DFT results

- Pt5Au in P-62m, on the lattice of Pt5Cu: WC average DOS within approximately ±0.2 eV of the Fermi level 1.597 states/eV per atom
- ZrTa2W in P4/mmm: DFT (PBEsol) average DOS within approximately ±0.2 eV of the Fermi level 1.288 states/eV per atom, mean magnitude of the group velocity on the Fermi surface 4.057 10⁵ m/s, G_Hill 33.80 GPa, Hill Young's modulus EH 95.28 GPa, elastic constant C11 261.5 GPa, elastic constant C12 156.3 GPa
- ZnAg in R-3m, on the lattice of AuAg: HSE06 hybrid DFT average DOS within approximately ±0.2 eV of the Fermi level 0.252 states/eV per atom, mean magnitude of the group velocity on the Fermi surface 13.59 10⁵ m/s
- Ga3AlN3Sb in P3m1: LAK average DOS within approximately ±0.2 eV of the Fermi level 0.109 states/eV per atom
- RhNi2Zn3 in P4/mmm: DFT-LDA average DOS within approximately ±0.2 eV of the Fermi level 0.339 states/eV per atom
- Ta7W in Cmmm: DFT (PBEsol) average DOS within approximately ±0.2 eV of the Fermi level 1.158 states/eV per atom, G_Hill 72.92 GPa, Hill Young's modulus EH 196.9 GPa, Hill-averaged Poisson ratio 0.350, longitudinal acoustic velocity (polycrystalline average) 4.268 km s⁻¹, transverse elastic wave velocity in the polycrystal 2.051 km s⁻¹
- NbWSSe3 in P3m1, +1.6% biaxial strain in the (0001) plane: GFN1-xTB (tight binding) (remark: doubtful: it relaxed to a cell whose proportions differ from the given one's by over 8%) average DOS within approximately ±0.2 eV of the Fermi level 0.823 states/eV per atom, E_strained − E_unstrained 4.626 meV atom⁻¹, average in-plane stress (tensile positive) 2.490 GPa
- Zn2GaAl in C2/m, at 4 GPa: HSE06 hybrid DFT average DOS within approximately ±0.2 eV of the Fermi level 0.268 states/eV per atom, mean magnitude of the group velocity on the Fermi surface 15.01 10⁵ m/s